Crystal	Case	Functional	Remark	Result
clean Ir(111) surface	MoCl5 adsorbed on a full inhibitor layer of aniline (bound by aniline → aniline*; 1.3 per nm²), 1.59 nm² cell	r2SCAN+rVV10	not checked against measurements	molecular adsorption energy, E(surface + molecule) − E(surface) − E(molecule) -4.45 eV
bare W(110)	isopropoxodimethylaluminium adsorbed on a full inhibitor layer of butanethiol (bound by BuSH → C4H9S* + ½ H2; 6.1 per nm²), less one molecule per cell,, 1.48 nm² cell, gas at 10 Pa	transition-state theory on rev-vdW-DF2//r2SCAN+rVV10	not checked against measurements; the reference layer relaxed to a lower form; with estimated vibrations	log10 of the equilibrium fractional coverage of the molecular (non-dissociated) precursor state at 250 °C, ignoring its reactions -9.5
clean Mo(110) surface	reaction Ru(acac)2(CO)2 → C12H13O6Ru* + H* (by C-H scission; Ru(acac)2(CO)2 = bis(acetylacetonato)dicarbonylruthenium), 1.54 nm² cell	RPBE//r2SCAN+rVV10	r2SCAN+rVV10 missed its lab check on barriers; a lower path may exist; the adsorbed molecule has a nearly broken bond	ΔE‡ (from the adsorbed state) 0.72 eV
clean Cu(111) surface	reaction Ta(NtBu)(NMe2)3 → Ta(NtBu)(NMe2)2* + NMe2* (Ta(NtBu)(NMe2)3 = (tert-butylimido)tris(dimethylamido)tantalum) at a full inhibitor layer of butanethiol (bound by BuSH → C4H9S* + ½ H2; 6.1 per nm²), less one molecule per cell,, 1.48 nm² cell	r2SCAN+rVV10	not checked against measurements; a product has no bond to the surface, and might desorb; a surface atom is drawn up, over an unknown barrier; includes a rearrangement of the surface; the inhibitors move aside, over an unknown barrier	E(adsorbed products) − E(separated reactants) 1.82 eV
bare TiN(100)	reaction Ru(tmm)(CO)3 → Ru(tmm)(CO)2* + CO* (Ru(tmm)(CO)3 = tricarbonyl(trimethylenemethane)ruthenium) at a full inhibitor layer of p-toluidine (bound by toluidine → C7H8N* + ½ H2; 5.6 per nm²), less one molecule per cell,, 1.78 nm² cell, gas at 10 Pa	transition-state theory on optB88-vdW//r2SCAN+rVV10	not checked against measurements; from a constrained structure, not a true saddle; its electronic state is in doubt; with estimated vibrations	Arrhenius activation energy of the surface reaction starting from the adsorbed state at 250 °C 4.94 eV; log10 of the forward rate constant from the adsorbed state (s⁻¹) at 250 °C -36.3
α-cristobalite SiO2(101) with 4.9 Si-H per nm²	reaction Mo(CO)6 → Mo(CO)5* + CO, 1.63 nm² cell, gas at 10 Pa	transition-state theory on rev-vdW-DF2//r2SCAN+rVV10	this method missed its lab check on sticking probabilities; a lower path may exist; the saddle may be that of another motion	log₁₀ of the net reaction rate per surface site (s⁻¹) at 150 °C, side reactions ignored -15.4; log₁₀ of the net reaction rate per surface site (s⁻¹) at 250 °C, side reactions ignored -12.3; log₁₀ of the net reaction rate per surface site (s⁻¹) at 350 °C, side reactions ignored -10.2; log₁₀ of the net reaction rate per surface site (s⁻¹) at 450 °C, side reactions ignored -8.6
Ru(0001) with O adatoms occupying 25% of the hcp hollow sites in a (2×2) array	reaction HfCp(NMe2)3 → Hf(C5H5)(NMe2)2* + NMe2* (HfCp(NMe2)3 = (cyclopentadienyl)tris(dimethylamido)hafnium), 1.01 nm² cell	r2SCAN+rVV10	not checked against measurements	ΔE, separated reactants → adsorbed products, annealed surface -2.95 eV
OH-terminated amorphous Al$_{2}$O$_{3}$ (7.2 OH nm⁻²)	reaction MoCl5 → MoCl4* + Cl* at a full inhibitor layer of phenylphosphonic acid (bound by PhPO3H2 + OH* → PC6H6O3* + H2O; 3.6 per nm²), 1.11 nm² cell	r2SCAN+rVV10	not checked against measurements; one patch of a glass that a learned potential made; the slab has a lower form	E(adsorbed products) − E(separated reactants) 0.71 eV
Si(100)-(2×1), with one OH and one H on each dimer, and every OH on the same side of the row	MoCl5 adsorbed, 1.18 nm² cell	transition-state theory on r2SCAN+rVV10	not checked against measurements; a lower, reacted state exists; includes a surface proton's move	activation energy for molecular desorption from the Arrhenius equation at 250 °C 1.64 eV; log10 of the pre-exponential factor for molecular desorption in s⁻¹ at 250 °C 19.2; log10 of the rate coefficient for molecular desorption in s⁻¹ at 150 °C -0.3; log10 of the rate coefficient for molecular desorption in s⁻¹ at 250 °C 3.4; log10 of the rate coefficient for molecular desorption in s⁻¹ at 350 °C 6.0; log10 of the rate coefficient for molecular desorption in s⁻¹ at 450 °C 7.8
amorphous Si3N4 with 4.3 NH2 and 4.3 NH per nm²	reaction Si(NCO)4 → SiC4N4O4* (in which the surface's Si-N bond parts), 1.16 nm² cell, gas at 10 Pa	transition-state theory on rev-vdW-DF2//r2SCAN+rVV10	this method missed its lab check on sticking probabilities; its edge-sharing tetrahedra may be unusually reactive; one patch of a glass that a learned potential made; the adsorbed and transition states count from slightly different forms of the surface; the reference surface relaxed to a lower form; the slab has a lower form; the surface rearranged as it relaxed; with estimated vibrations	log10 of the forward rate constant from the adsorbed state (s⁻¹) at 250 °C 4.6
OH-terminated amorphous HfO$_{2}$ (6.7 OH nm⁻²)	reaction O-H* + Si3H8 → O-SiH2(SiH3)* + SiH4, 1.19 nm² cell	HSE06-D3(BJ)//r2SCAN+rVV10	not checked against measurements; one patch of a glass that a learned potential made	E(adsorbed products) − E(separated reactants) -1.72 eV; reaction energy from the separated reactants to the separated products -1.14 eV; energy cost of desorbing the volatile by-product 0.59 eV
amorphous MoO$_{3}$ with 4.1 OH/nm² (model of the native oxide on Mo)	reaction C2H5O* + H2 → EtOH + H* at a full inhibitor layer of ethanol (bound by EtOH + OH* → C2H5O* + H2O; 3.4 per nm²), 1.46 nm² cell, gas at 10 Pa	transition-state theory on ωB97M-V//r2SCAN+rVV10	r2SCAN+rVV10 missed its lab check on layers' densities and losses; one patch of a glass that a learned potential made	Arrhenius activation energy of the surface reaction starting from the adsorbed state at 250 °C 1.74 eV; log10 of the forward rate constant from the adsorbed state (s⁻¹) at 250 °C -5.9; log10(k_−1/s⁻¹) for the reverse step at 250 °C 12.1; log10 of the reactive sticking probability at 250 °C -18.9
disordered RuO$_{2}$ on Ru(0001) with an OH density of 3.8 nm⁻² (ruthenium native-oxide model)	tetrakis(dimethylamido)hafnium adsorbed on a full inhibitor layer of butanethiol (bound by BuSH + OH* → C4H9S* + H2O; 3.8 per nm²), 1.57 nm² cell	transition-state theory on r2SCAN+rVV10	not checked against measurements; its electronic state is in doubt; one patch of a glass that a learned potential made; with estimated vibrations	activation energy for molecular desorption from the Arrhenius equation at 250 °C 1.03 eV; log10 of the pre-exponential factor for molecular desorption in s⁻¹ at 250 °C 19.1; log10 of the rate coefficient for molecular desorption in s⁻¹ at 150 °C 6.7; log10 of the rate coefficient for molecular desorption in s⁻¹ at 250 °C 9.1; log10 of the rate coefficient for molecular desorption in s⁻¹ at 350 °C 10.7
Si0.5Ge0.5(100)-(2×1), with one H on each dimer atom	SiH3Cl adsorbed, 1.22 nm² cell	transition-state theory on ωB97M-V//r2SCAN+rVV10	not checked against measurements; one random arrangement of the alloy	log10 of the rate coefficient for molecular desorption in s⁻¹ at 150 °C 12.3; log10 of the rate coefficient for molecular desorption in s⁻¹ at 250 °C 12.9
W native oxide, modeled as a-WO$_{3}$ with 4.1 OH/nm²	MoO2Cl2 adsorbed on a full inhibitor layer of 3-hexyne (bound by hexyne + H* → C6H11*; 2.7 per nm²), 1.46 nm² cell	r2SCAN+rVV10	one patch of a glass that a learned potential made	nearest-neighbour distance from the molecule's O to inhibitor H 2.42 angstrom; height of the precursor Mo atom above the topmost heavy atom of the undisturbed layer -0.2 angstrom; Bader net charge of the adsorbate -0.01 e
bare cubic-phase TaN(100) with a distortion	HfCl4 adsorbed on a full inhibitor layer of (dimethylamino)trimethylsilane (bound by SiMe3(NMe2) → SiC5H14N* + ½ H2; 1.9 per nm²), 1.54 nm² cell	r2SCAN+rVV10	its electronic state is in doubt; the ideal slab's distortion is peculiar to this cell	closest Cl···Ta contact, Cl of the molecule to Ta of the surface 2.57 angstrom; closest Hf···N contact, Hf of the molecule to N of the surface 2.02 angstrom; height of the precursor Hf atom above the topmost heavy atom of the undisturbed layer -2.1 angstrom; Bader net charge of the adsorbate -0.39 e
Co(0001) with 1 ML of H in fcc hollow sites	reaction Mo(CO)6 → Mo(CO)5* + CO*, 0.84 nm² cell	RPBE//r2SCAN+rVV10	r2SCAN+rVV10 missed its lab check on barriers	ΔE‡ (from the adsorbed state) 1.81 eV; saddle-point energy relative to the isolated reactants 2.06 eV